crystal & space group & case & functional & remark & ΔE_sub [eV] \\
\hline
Ba5Ga5Sn & P-6m2 & Al substituting for Sn, 1 in 4 & hybrid DFT (HSE06) & - & 1.90 \\
Sc₆CoAg₂ & Amm2, No. 38 & yttrium replacing scandium (Y_Sc) (site 2 of 4), 1 out of 18 & hybrid DFT (HSE06) & doubtful: the cells may differ in a second way, such as a distortion that only some of them made, so their differences needn't come from the stated change & -0.07 \\
Sc₂GaAl₃N₆ & P3m1, No. 156 & sulfur replacing nitrogen (S_N) (site 5 of 6), 1 out of 24 & DFT (LDA) & doubtful: it includes the strain energy of another functional's geometry & 2.79 \\
CrPt₆In & P4/mmm, No. 123 & niobium replacing chromium (Nb_Cr), 1 out of 4 & DFT (r2SCAN) & - & -2.26 \\
ZrRuAl & P31m, No. 157 & tin replacing aluminum (Sn_Al), 1 out of 9 & MS-PBEl & doubtful: it includes the strain energy of another functional's geometry & 0.11 \\
HfSeH2 & R3m & As substituting for Se, 1 in 16 & DFT (r2SCAN) & doubtful & 1.82 \\
Pd₃Cu₃In₂ & Pmmm, No. 47 & cadmium replacing palladium (Cd_Pd) (site 2 of 3), 1 out of 12 & hybrid DFT (HSE06) & - & 1.75 \\
marcasite-type nickel diselenide & - & cobalt replacing nickel (Co_Ni), 1 out of 8 & SevenNet-l3i5 (machine-learned potential) & - & -0.16 \\
LaPtAs & P63/mmc & Al substituting for Pt, 1 in 8 & DFT (LDA) & doubtful: it includes the strain energy of another functional's geometry & 1.81 \\
Pb3O4 & Pbam & Zn substituting for Pb (site 2 of 2), 1 in 12 & rev-vdW-DF2 & - & 0.44 \\
Ti₂IrNiCu₂Al₂ & P-4m2, No. 115 & zinc replacing copper (Zn_Cu) (site 1 of 2), 1 out of 8 & hybrid DFT (HSE06) & doubtful: it includes the strain energy of another functional's geometry & 0.11 \\
Sr₃Fe₂GaO₉ & P-3m1, No. 164 & nickel replacing iron (Ni_Fe), 1 out of 6 & DFT (r2SCAN) & - & 2.40 \\
Ba₃NF₃ & P2₁/m, No. 11 & arsenic replacing nitrogen (As_N), 1 out of 4 & MACE-MPA-0 (machine-learned potential) & - & -0.53 \\
La₈RuIrPt₂ & P2/m, No. 10 & gold replacing platinum (Au_Pt), 1 out of 8 & MACE-MPA-0 (machine-learned potential) & - & 1.09 \\
KNa₂BO₃ & Pmmn, No. 59 & silver replacing sodium (Ag_Na), 1 out of 8 & PET-OMat-S (machine-learned potential) & - & 2.73 \\
Sc₅Ge₃ & P6₃/mcm, No. 193 & lutetium replacing scandium (Lu_Sc) (8-fold site), 1 out of 20 & DFT (r2SCAN) & - & 0.26 \\
thortveitite-type indium disilicate & - & tungsten replacing indium (W_In), 1 out of 6 & DFT (LDA) & doubtful: it includes the strain energy of another functional's geometry & 2.52 \\
SrCaAg3 & Cmcm & Na substituting for Ca, 1 in 6 & DFT-PBEsol & - & 0.87 \\
Ti₅S₄ & I4/m, No. 87 & nitrogen replacing sulfur (N_S), 1 out of 12 & MACE-MPA-0 (machine-learned potential) & - & 0.53 \\
RuNi3Si4 & R3 & Bi substituting for Si (next to 6 Ni, 1 Ru and 6 Si), 1 in 16 & DFT-PBEsol & - & 3.50 \\
MgTiNi₄ & F-43m, No. 216 & gold replacing nickel (Au_Ni), 1 out of 16 & BEEF-vdW & - & 0.62 \\
Y6FeIn2 & P-62m & Al substituting for In, 1 in 6 & r²SCAN+rVV10 & - & 0.61 \\
Be2SeTe & I-42d & Bi substituting for Te, 1 in 16 & r²SCAN+rVV10 & doubtful: it includes the strain energy of another functional's geometry & 2.79 \\
WC-type zirconium monotelluride & - & lead replacing zirconium (Pb_Zr), 1 out of 18 & rMS-RPBEl & doubtful: it includes the strain energy of another functional's geometry & 3.12 \\